Simulation summary

| Formula | Method | Interface energy [J/m²] |
|---|---|---|
| TiPt8 in contact with AlN (0001) | r²SCAN | 1.79 |
| Zr3Si2 on Si(111), with segregated Ga | r²SCAN | 0.75 |
| Nb3Ir in contact with β-Ga2O3 (001) | r²SCAN | 1.53 |
| TiSi2 in contact with Ga2AsP (110) | r²SCAN | 1.10 |
| ScNi2Ga in contact with Si (110) | r²SCAN | -0.07 |
| TaSi2 in contact with Si (111), with Zn segregated at the interface | r²SCAN | 1.79 |
| La3Sn7 in contact with AlGaN2 (10-10) | r²SCAN | 0.97 |
| Er5Si3 in contact with Si (001) | r²SCAN | 0.71 |
| MoSi2 in contact with Si (001), with S segregated at the interface | r²SCAN | 1.57 |
| Al in contact with ZnO (000-1) | r²SCAN | -6.06 |
| ZrB12 in contact with AlN (000-1) | r²SCAN | 1.70 |
| Ti in contact with Ga2AsSb (001) | r²SCAN | -0.77 |
| YAs on GaAs(001) | r²SCAN | 0.90 |
| Zr2Si in contact with Si (001), with As segregated at the interface | r²SCAN | 0.51 |
| YPt2 in contact with Si (001) | r²SCAN | 0.11 |
| ZrNi3 in contact with F-terminated diamond (111) | r²SCAN | -3.41 |